Simulation summary

HSE06 on r2SCAN geometries run on amorphous-phase InGaZnO4, nearest metal to an H on metal at interstitial H (charge -1) (remark: such values missed their lab check; a learned potential made the glass; some sites include a lasting rearrangement of the glass; most sites probably have a lower form) finished: absolute ⁶⁷Zn C_Q (mean of 30 sites where that metal is Zn) = 20.4 MHz, smallest absolute ⁶⁷Zn quadrupole coupling constant C_Q among 30 sites occupied by Zn = 9.9 MHz, unsigned ⁶⁷Zn QCC (C_Q), max. over 30 Zn sites = 36.5 MHz, ⁶⁷Zn NQCC (C_Q) magnitude scatter (1σ, N = 30 Zn sites) = 6.8 MHz, size of the quadrupole coupling C_Q of ⁶⁷Zn (mean over the 18 sites where it's bonded to 3 O and 1 H) = 22.1 MHz, size of the quadrupole coupling C_Q of ⁶⁷Zn (mean over the 12 sites where it's bonded to 4 O and 1 H) = 17.8 MHz